GaN(10-10), with one NH2 on each top Ga and one H on each top N, after adsorbing 1.0 HCl per nm², 0.99 nm² cell | r²SCAN+rVV10 (remark: from a provisional projection) | average H–N ICOHP of added H bonded to 1 N -8.55 eV | mean H-N bond order (ICOBI) for added H bonded to 1 N 0.76